Ag1 Al4 Co1 Pt2 [Cmmm] / r2SCAN / near-Fermi-level density of states (DOS, window half-width ≈ 0.2 eV) 0.345 states/eV per atom
Sc2YAlN4 [P4mm] / LDA (remark: doubtful: it includes the strain energy of another functional's geometry) / heat of formation -1.86 eV/atom
As4 In2 Mg1 Sn1 [P1] / HSE06 / heat of formation -0.38 eV/atom
Ge1 S3 Se3 Sn2 [R3] / r2SCAN+rVV10 / heat of formation -0.40 eV/atom
CuSiO3 [Pmma] / PBEsol+DMFT (remark: not the ground state) / maximum PM-phase persistent d-shell moment 0.858 Bohr magnetons / largest equal-time local magnetic moment of any d shell 0.937 Bohr magnetons
Fe5 Mn1 Pd2 [Pmmm], biaxial ε∥ = +2%, (001) plane / SevenNet-0 (machine-learned potential) (remark: doubtful: it relaxed to a cell whose proportions differ from the given one's by over 8%) / strain energy 3.730 meV atom⁻¹ / half-trace of the in-plane stress tensor (compression negative) 2.229 GPa
Ce2FeGe4 [Amm2], +2% uniaxial strain along [100] / PBEsol / longest Fe–neighbour distance in the first coordination sphere 2.343 Å / average Poisson strain -0.451 %
F6 K1 Os1 [R-3] / PBEsol / maximum atom-resolved spin moment 2.074 Bohr magnetons / median ħω of optical transitions 9.514 eV
As2 Cd1 [I4122] / sX-LDA / energy at which optical absorption first reaches 10 per micrometre 1.843 eV / reflectivity at 589 nm 43.74 % / refractive index at a wavelength of 589 nm 4.729 / extinction coefficient k at 589 nm 0.897 / refractive index at a wavelength of 193 nm 1.241 / extinction coefficient k at 193 nm 2.242
La3Pd4Ga4 [Immm] / HSE06 / average volume per atom 21.6 Å^3/atom
Li1 Rh7 [Fm-3m] / HSE12s / calculated band gap 0.00 eV
hexagonal VSi2 / PBEsol+DMFT / maximum PM-phase persistent d-shell moment 0.218 Bohr magnetons / largest equal-time local magnetic moment of any d shell 1.831 Bohr magnetons / effective mass enhancement 1.216
Cr7 V1 [P4/mmm] / PBEsol / heat of formation -0.04 eV/atom
Ne [P63/mmc] / LDA / electron effective mass m* 0.72 m_0; vs experimental value: Ne (solid, Fm-3m): electron mass 0.5 m_e (from Wannier series of CH3I impurity, impurity exciton spectra)
Al1 F6 Ir1 [R-3] / PBEsol / heat of formation -2.35 eV/atom
Co7 Cr1 [P4/mmm], biaxial ε∥ = +3%, (001) plane / TASK / total magnetic moment per atom 1.97 μB/atom
Ag2 Cl6 Te1 [R-3] / rev-vdW-DF2 / calculated band gap 2.30 eV
C11H15AgCl2N2O2 [P1] / r2SCAN+D3(BJ) / average volume per atom 9.8 Å^3/atom
Ga2 In1 Se2 Te1, two-dimensional crystal / HSE06@PBE / calculated direct band gap 1.886 eV
CoCu2 [P-3m1] / mBEEF / near-Fermi-level density of states (DOS, window half-width ≈ 0.2 eV) 0.568 states/eV per atom / average Fermi velocity 5.013 10⁵ m/s / DOS spin polarization near EF -51.61 % / maximum atom-resolved spin moment 1.839 Bohr magnetons
TeOI2 [Pmmn] / evGW0@r2SCAN / calculated direct band gap 2.395 eV
B1 C1 In2 Ni2 Rh4 [I4/mmm] / PBEsol+SOC / calculated band gap 0.00 eV
Br5 Cl1 Ge1 Rb2 [I4mm], biaxial ε∥ = +0.8%, (001) plane / GLLB-SC (remark: doubtful) / mh* (harmonic average over directions) 1.496 m_0
ordered Na0.5Li0.5VSe1.5S0.5 [C2/m], biaxial ε∥ = +1.5%, (001) plane / HSE06 / electron effective mass m* 0.56 m_0